{"formula": "Mg₂CdZn₃S₆", "sg": "Cm, monoclinic", "case": "neutral vacant Zn site (site 1 of 3), 48 atoms per supercell", "xc": "DFT-r2SCAN", "remark": "doubtful: the moment doesn't fit the electron count, so bands are partly filled on this k-mesh", "total magnetization of the cell [Bohr magnetons]": 1.749, "largest atomic spin magnetic moment [Bohr magnetons]": 0.264}